{"formula": "Hf4CoGa3", "sg": "Pmm2", "xc": "r2SCAN meta-GGA", "mean Bader basin volume (Hf) [Å³]": 15.7, "mean Bader basin volume (Co) [Å³]": 19.2, "mean Bader basin volume (Ga) [Å³]": 20.4}
{"formula": "intermetallic Ca5Ag2Zn", "sg": "#140", "xc": "r2SCAN meta-GGA", "mean Bader basin volume (Ca) [Å³]": 18.4, "mean Bader basin volume (Ag) [Å³]": 42.1, "mean Bader basin volume (Zn) [Å³]": 60.0}
{"formula": "intermetallic CoRhGa2", "sg": "#225", "xc": "r2SCAN meta-GGA", "mean Bader basin volume (Co) [Å³]": 11.8, "mean Bader basin volume (Rh) [Å³]": 16.8, "mean Bader basin volume (Ga) [Å³]": 11.3}
{"formula": "Nb4SiBi2", "sg": "#140", "xc": "r2SCAN meta-GGA", "mean Bader basin volume (Nb) [Å³]": 16.5, "mean Bader basin volume (Si) [Å³]": 15.1, "mean Bader basin volume (Bi) [Å³]": 29.4}
{"formula": "Ag2BF6", "sg": "#26", "xc": "r2SCAN meta-GGA", "mean Bader basin volume (Ag) [Å³]": 18.1, "mean Bader basin volume (B) [Å³]": 1.0, "mean Bader basin volume (F) [Å³]": 14.5}
{"formula": "C4H8ClN5", "sg": "#2", "xc": "r2SCAN+rVV10", "mean Bader basin volume (C) [Å³]": 6.2, "mean Bader basin volume (H) [Å³]": 4.0, "mean Bader basin volume (N) [Å³]": 15.2, "mean Bader basin volume (Cl) [Å³]": 35.5}
{"formula": "intermetallic BaPd4Bi2", "sg": "#140", "xc": "r2SCAN meta-GGA", "mean Bader basin volume (Ba) [Å³]": 27.0, "mean Bader basin volume (Pd) [Å³]": 19.7, "mean Bader basin volume (Bi) [Å³]": 25.6}
{"formula": "intermetallic CaPtAl5", "sg": "#123", "xc": "r2SCAN meta-GGA", "mean Bader basin volume (Ca) [Å³]": 12.5, "mean Bader basin volume (Pt) [Å³]": 40.4, "mean Bader basin volume (Al) [Å³]": 15.1}
{"formula": "HfZr2Ni4Ge4", "sg": "Immm", "xc": "r2SCAN meta-GGA", "mean Bader basin volume (Hf) [Å³]": 14.5, "mean Bader basin volume (Zr) [Å³]": 13.5, "mean Bader basin volume (Ni) [Å³]": 12.9, "mean Bader basin volume (Ge) [Å³]": 17.6}
{"formula": "radium technetium oxide Ra3TcO6", "sg": "#12", "xc": "r2SCAN meta-GGA", "mean Bader basin volume (Ra) [Å³]": 27.2, "mean Bader basin volume (Tc) [Å³]": 9.0, "mean Bader basin volume (O) [Å³]": 14.7}
{"formula": "FrZnCmSe3", "sg": "#63", "xc": "r2SCAN+rVV10", "mean Bader basin volume (Fr) [Å³]": 42.2, "mean Bader basin volume (Zn) [Å³]": 14.5, "mean Bader basin volume (Cm) [Å³]": 20.1, "mean Bader basin volume (Se) [Å³]": 36.9}
{"formula": "Sr5Rh19P12", "sg": "P-62m", "xc": "r2SCAN meta-GGA", "mean Bader basin volume (Sr) [Å³]": 15.5, "mean Bader basin volume (Rh) [Å³]": 16.1, "mean Bader basin volume (P) [Å³]": 14.5}
{"formula": "barium cobalt nitride Ba2CoN2", "sg": "#139", "xc": "r2SCAN meta-GGA", "mean Bader basin volume (Ba) [Å³]": 26.4, "mean Bader basin volume (Co) [Å³]": 20.5, "mean Bader basin volume (N) [Å³]": 18.4}
{"formula": "intermetallic Cu2Ag3Au8", "sg": "#10", "xc": "r2SCAN meta-GGA", "mean Bader basin volume (Cu) [Å³]": 10.9, "mean Bader basin volume (Ag) [Å³]": 15.7, "mean Bader basin volume (Au) [Å³]": 19.0}
{"formula": "strontium nickel fluoride SrNiF6", "sg": "#166", "xc": "r2SCAN+U", "mean Bader basin volume (Sr) [Å³]": 16.1, "mean Bader basin volume (Ni) [Å³]": 6.0, "mean Bader basin volume (F) [Å³]": 12.4}
{"formula": "intermetallic Cr2Rh8Zn", "sg": "#12", "xc": "r2SCAN meta-GGA", "mean Bader basin volume (Cr) [Å³]": 9.8, "mean Bader basin volume (Rh) [Å³]": 14.9, "mean Bader basin volume (Zn) [Å³]": 10.6}
{"formula": "barium yttrium titanium oxide Ba3YTi2O9", "sg": "#164", "xc": "r2SCAN meta-GGA", "mean Bader basin volume (Ba) [Å³]": 22.0, "mean Bader basin volume (Y) [Å³]": 11.7, "mean Bader basin volume (Ti) [Å³]": 6.9, "mean Bader basin volume (O) [Å³]": 13.4}
{"formula": "NiCaP2O7", "sg": "#2", "xc": "r2SCAN+U", "mean Bader basin volume (Ca) [Å³]": 12.2, "mean Bader basin volume (Ni) [Å³]": 9.3, "mean Bader basin volume (P) [Å³]": 2.7, "mean Bader basin volume (O) [Å³]": 13.9}
{"formula": "scandium selenide Sc2Se", "sg": "#62", "xc": "r2SCAN meta-GGA", "mean Bader basin volume (Sc) [Å³]": 16.2, "mean Bader basin volume (Se) [Å³]": 28.6}
{"formula": "intermetallic HoCo3Cu2", "sg": "#191", "xc": "r2SCAN meta-GGA", "mean Bader basin volume (Ho) [Å³]": 15.2, "mean Bader basin volume (Co) [Å³]": 14.0, "mean Bader basin volume (Cu) [Å³]": 13.1}
{"formula": "intermetallic Sc4RhAg2In", "sg": "#166", "xc": "r2SCAN meta-GGA", "mean Bader basin volume (Sc) [Å³]": 11.9, "mean Bader basin volume (Rh) [Å³]": 29.5, "mean Bader basin volume (Ag) [Å³]": 25.8, "mean Bader basin volume (In) [Å³]": 28.7}
{"formula": "barium lanthanum niobium oxide Ba2LaNbO6", "sg": "#148", "xc": "r2SCAN meta-GGA", "mean Bader basin volume (Ba) [Å³]": 23.8, "mean Bader basin volume (La) [Å³]": 17.8, "mean Bader basin volume (Nb) [Å³]": 8.9, "mean Bader basin volume (O) [Å³]": 14.6}
{"formula": "Ba2GaGeN", "sg": "P21/m", "xc": "r2SCAN+rVV10", "mean Bader basin volume (Ba) [Å³]": 28.4, "mean Bader basin volume (Ga) [Å³]": 19.8, "mean Bader basin volume (Ge) [Å³]": 37.6, "mean Bader basin volume (N) [Å³]": 18.7}
{"formula": "strontium tin telluride SrSn4Te5", "sg": "#71", "xc": "r2SCAN+rVV10", "mean Bader basin volume (Sr) [Å³]": 20.1, "mean Bader basin volume (Sn) [Å³]": 26.2, "mean Bader basin volume (Te) [Å³]": 40.9}